Within r2SCAN+rVV10, CsHO in Pnma is found to have a volume of 17.8 Å³ per atom.

Nb$_{2}$CoNi$_{3}$ in P6$_{3}$/mmc was studied in PBEsol, where its bulk modulus equals 234 GPa.

Within PBEsol, a (001)-oriented Ta$_{3}$Nb$_{8}$ surface in C2/m (6.2 Å film) is found to have a density of states within about 0.2 eV of the Fermi level of 1.065 states/eV per atom.

Within PBEsol+DMFT, a (110)-oriented Ru$_{2}$AlSi surface in P4/mmm (4.1 Å film) is found to have a largest lasting moment of a d shell in the paramagnet of 0.161 μB, a largest instantaneous moment of a d shell of 1.447 μB and a mass enhancement of the quasiparticles of 1.233.

Within rVV10, HfZr$_{2}$TiS$_{8}$ in Pm is found to have a volume of 22.1 Å³ per atom.

Within HISS, a (001)-oriented GdS$_{2}$ surface in P2$_{1}$/c (3.9 Å film) is found to have a calculated band gap of 3.85 eV.

A silicon substitutional on arsenic (site 1 of 2) in Ga$_{3}$NPAs in P3m1 (1 in 8) was studied in PBEsol (remark: doubtful: the moment doesn't fit the electron count, so bands are partly filled on this k-mesh), where its net spin moment of the cell equals 0.614 μB and its largest spin moment on one atom equals 0.106 μB.

A nitrogen substitutional on tin (next to 2 Si and 2 Sn) in ordered Si$_{0.5}$Sn$_{0.5}$ in P1 (1 in 16) was studied in r²SCAN, where its lattice constant a equals 4.090 Å, its lattice constant b equals 7.275 Å, its lattice constant c equals 7.291 Å, its mean distance from the doped site to its 4 nearest neighbours equals 2.245 Å and its change in volume per atom equals -5.180 %.

A neutral In interstitial in Au4In4Bi3Sb in Cm (36-atom cell) was studied in EV93, where its density of states within about 0.4 eV of the Fermi level equals 0.409 states/eV per atom.

A sheet of RhPoAt in C2/m (2 layers) was studied in N12-SX, where its calculated band gap equals 0.91 eV.

The (11-20) surface of Mg2Cd2S3Te in R3m (4.2 Å film) was studied in r²SCAN, where its ionization energy equals 6.22 eV.

Within r²SCAN, a bromine substitutional on sulfur (site 1 of 3) in BeLa$_{3}$LuS$_{7}$ in P6$_{3}$ (1 in 14) (remark: doubtful: the moment doesn't fit the electron count, so bands are partly filled on this k-mesh) is found to have a net spin moment of the cell of 0.501 μB and a largest spin moment on one atom of 0.147 μB.

Within PBEsol, a (110)-oriented TaTcIrAl surface in F$\bar{4}$3m (8.7 Å film) is found to have a work function of 4.72 eV.

Within r²SCAN, PdCd$_{3}$ in P6$_{3}$/mmc is found to have a formation energy of -0.25 eV per atom.

FeCoRh$_{2}$As$_{4}$ in Cc was studied in PET-OMat-S (machine-learned potential), where its bulk modulus equals 150 GPa.

A neutral In-on-La antisite in La6In2C in Fm-3m (36-atom cell, from the pure elements) was studied in BEEF-vdW (remark: doubtful: it includes the strain energy of another functional's geometry), where its formation energy equals 0.20 eV.

Within r²SCAN, an aluminum substitutional on iron (next to 8 Fe) in D03 Fe$_{3}$Ga (1 in 24) is found to have a density of states within about 0.4 eV of the Fermi level of 0.754 states/eV per atom, a spin polarisation near the Fermi level of -56.03 %, a net spin moment of the cell of 57.97 μB and a largest spin moment on one atom of 2.712 μB.

A nitrogen substitutional on carbon in RbC$_{2}$O$_{2}$ in P$\bar{1}$ (1 in 12) was studied in SOGGA11, where its net spin moment of the cell equals 1 μB and its largest spin moment on one atom equals 0.229 μB.

MnGeCl$_{4}$ in C2/m was studied in rVV10 (remark: without LO-TO splitting), where its highest zone-center phonon equals 228 cm⁻¹.

NaRhS$_{2}$ in R$\bar{3}$m was studied in PBEsol, where its calculated widest gap near the Fermi level equals 0.787 eV and its calculated gap between filled and empty levels equals 0.787 eV.

YHfNi$_{2}$Al$_{4}$ in Amm2 was studied in HSE06, where its density of states within about 0.4 eV of the Fermi level equals 0.237 states/eV per atom.

Within vdW-DF3-opt1, an indium substitutional on bismuth (11-fold site) in a sheet of CuBi (1 in 16) (remark: doubtful) is found to have a work function of 4.04 eV.

A scandium substitutional on titanium (12-fold site) in Ti$_{2}$As in P31m (1 in 18) was studied in HSE06, where its density of states within about 0.4 eV of the Fermi level equals 0.552 states/eV per atom.

Within vdW-DF2, a manganese substitutional on nickel in Ta$_{3}$NiS$_{6}$ in P6$_{3}$22 (1 in 4) is found to have a density of states within about 0.4 eV of the Fermi level of 0.467 states/eV per atom and a spin polarisation near the Fermi level of 2.10 %.

Within r²SCAN, a mercury substitutional on aluminum (next to 7 Al and 5 W) in W$_{2}$MoAl$_{8}$ in C2/m (1 in 24) (remark: doubtful: the average over energy may be far from the value at the Fermi level itself, and can even change the other way) is found to have a density of states within about 0.4 eV of the Fermi level of 0.196 states/eV per atom.

Within PET-OMAD-S (machine-learned potential), Zr$_{6}$CuAs$_{2}$ in P$\bar{6}$2m (remark: without LO-TO splitting) is found to have a highest zone-center phonon of 237 cm⁻¹.

Within TASK, ordered Rb$_{2}$S$_{0.5}$Se$_{0.5}$ in R$\bar{3}$m is found to have an electron effective mass of 0.41 electron masses.

A lutetium substitutional on strontium in ordered Sr$_{0.5}$Ca$_{0.5}$N$_{2}$ in C2 (1 in 4) was studied in r²SCAN, where its substitution energy equals -0.45 eV.

Within r²SCAN, Nb substituting for Ti in BaSrTiSe4 in P21/m (1 in 4) is found to have a lattice constant a of 7.166 Å, a lattice constant b of 7.094 Å, a lattice constant c of 8.947 Å, a mean distance from the doped site to its 4 nearest neighbours of 2.446 Å and a change in volume per atom of 0.745 %.

VB$_{3}$ in R$\bar{3}$m was studied in PET-MAD-S 1.6 (machine-learned potential), where its formation energy equals -0.54 eV per atom.

Within PBEsol, the (100) surface of Zr2Ag3 in P4/nmm (7.0 Å film) is found to have a work function of 3.74 eV.

The (010) surface of Ba2IrPdIn4 in Amm2 (11.3 Å film) was studied in SCAN+rVV10 (remark: doubtful: it includes the strain energy of another functional's geometry), where its surface energy equals 1.02 J/m².